Calculated properties

formula  space group  method  field gradient Vzz (In) [×10²¹ V/m²]  field gradient's asymmetry (In)  quadrupole coupling size (In) [MHz]  highest NQR line (In) [MHz]  field gradient Vzz (Sb) [×10²¹ V/m²]  field gradient's asymmetry (Sb)
Ac2InSbO7  Imma  r²SCAN  -9.91  0.42  185  30.4  13.0  0.20